DFT results

ωB97X-D3(BJ) predicts that gaseous CBr3I⁺ (doublet, rearranged, cation of: tribromoiodomethane) (remark: the ion is at best metastable) has a shortest C–Br interatomic distance of 1.880 Å and an internuclear separation R(C–I) of 2.144 Å.